HSE06 hybrid DFT predicts that a Re substitutional on Mg in MgO [Fm-3m, no. 225] (overall spin moment 1 μB when the defect charge is +4, 2 μB when it is +3) (remark: an unsure charge correction) has a mass-weighted displacement ΔQ between the charge states (+4/+3) of 1.04 amu^½ Å and a largest displacement of an atom between the charge states (+4/+3) of 0.08 Å.

DD-r²SCAN gives a defect pair of a Cu substitutional on Zn and a Zn vacancy in wurtzite ZnO [P6_3mc, no. 186] (spin-polarized, total moment 2 μB at charge state -1 and 1 μB at charge state -2, not the lowest-energy structure but a metastable one at charge state -1) a mass-weighted displacement ΔQ between the charge states (-1/-2) of 2.73 amu^½ Å and a largest displacement of an atom between the charge states (-1/-2) of 0.23 Å.

HSE06 hybrid DFT gives antisite Si on the C sublattice in 3C-SiC [F-43m, no. 216] (overall spin moment 1 μB when the defect charge is +1, 0 μB when it is 0) a mass-weighted displacement ΔQ between the charge states (+1/0) of 0.71 amu^½ Å and a largest displacement of an atom between the charge states (+1/0) of 0.05 Å.

DD-r²SCAN predicts that a defect pair of a B substitutional on Si and a C substitutional on Si in beta-Si3N4 (spin-polarized, total moment 2 μB at charge state +1 and 1 μB at charge state 0, not the lowest-energy structure but a metastable one at charge state 0) has a mass-weighted displacement ΔQ between the charge states (+1/0) of 1.42 amu^½ Å and a largest displacement of an atom between the charge states (+1/0) of 0.20 Å.

DD-r²SCAN gives a defect pair of a Ti substitutional on Ga and a H interstitial defect in beta-Ga2O3 (Ga site, CN = 6 (O), d_avg = 2.00 Å, M = 0 μB (q = +2), 1 μB (q = +1), metastable at q = +1) (remark: the pair isn't bound at some charges) a mass-weighted displacement ΔQ between the charge states (+2/+1) of 1.57 amu^½ Å and a largest displacement of an atom between the charge states (+2/+1) of 0.13 Å.

HISS gives a defect pair of an Al substitutional on Si and an As substitutional on Si in α-quartz SiO2 [P3_221, no. 154] (overall spin moment 1 μB when the defect charge is -1, 0 μB when it is -2) (remark: one charge is never the lowest (negative U); the pair isn't bound at some charges) a mass-weighted displacement ΔQ between the charge states (-1/-2) of 3.01 amu^½ Å and a largest displacement of an atom between the charge states (-1/-2) of 0.28 Å.

DD-r²SCAN predicts that a defect pair of a Ca substitutional on Hf and an O vacancy in baddeleyite-type HfO2 (O site, CN = 3 (Hf), d_avg = 2.08 Å, M = 0 μB (q = +2), 1 μB (q = +1), metastable at q = +2) (remark: may be a broken-symmetry spin state; one charge is never the lowest (negative U)) has a mass-weighted displacement ΔQ between the charge states (+2/+1) of 3.48 amu^½ Å and a largest displacement of an atom between the charge states (+2/+1) of 0.15 Å.

r2SCAN meta-GGA gives P on S's site in zinc-blende ZnS [F-43m] (net spin 0 μB at charge +3 and 1 μB at charge +2) (remark: it has rearranged away from the named sites; one charge is never the lowest (negative U); one charge would lose its carrier to a band) a mass-weighted displacement ΔQ between the charge states (+3/+2) of 8.52 amu^½ Å and a largest displacement of an atom between the charge states (+3/+2) of 0.71 Å.

r2SCAN meta-GGA predicts that a defect pair of a Mg substitutional on Zn and an In vacancy in InGaZnO4 [P2/m, no. 10] (cation-ordered model, 6-fold O-coordinated In site, mean neighbour distance 2.19 Å, spin moment 1 μB at charge -2 and 0 μB at charge -3) (remark: the same atoms are lower as another defect; the pair isn't bound at some charges) has a mass-weighted displacement ΔQ between the charge states (-2/-3) of 1.18 amu^½ Å and a largest displacement of an atom between the charge states (-2/-3) of 0.07 Å.

HISS predicts that Cl on C's site in C [Fd-3m] (net spin 2 μB at charge +1 and 3 μB at charge 0) (remark: the spin is unsure) has a mass-weighted displacement ΔQ between the charge states (+1/0) of 1.33 amu^½ Å and a largest displacement of an atom between the charge states (+1/0) of 0.14 Å.

HSE06 hybrid DFT predicts that a defect pair of an Au substitutional and a Ga substitutional in diamond cubic Si [Fd-3m, no. 227] (overall spin moment 1 μB when the defect charge is -1, 0 μB when it is -2) has a mass-weighted displacement ΔQ between the charge states (-1/-2) of 2.32 amu^½ Å and a largest displacement of an atom between the charge states (-1/-2) of 0.11 Å.

HSE06 hybrid DFT gives La on Hf's site near the interface of monoclinic HfO2(001) on amorphous SiO2 (0.9 Å from interface 2 on the m-HfO2 side, 7-fold O-coordinated site) (remark: one site in one model; involves a charge at which the stack's own anions bond to each other; this method missed its lab check; includes rebonding) a mass-weighted displacement ΔQ between the charge states (+1/-1) of 10.7 amu^½ Å.